## V_O with NH added, near the amorphous HfO₂/amorphous In₂O₃ interface, 5.4 angstroms inside the HfO₂ (amorphous) from interface 1
HISS results
remark: one site in one model; the passivant doesn't stay bonded at the defect; includes a wider rearrangement of the stack; an unsure charge correction; its depth differs with its charge; the same calculation in HSE06 missed its lab check
Et − Ev (+6/+4), a-In₂O₃: 2.09 eV
Et − Ev (+6/0), a-In₂O₃: 1.99 eV
Et − Ev (+4/0), a-In₂O₃: 1.94 eV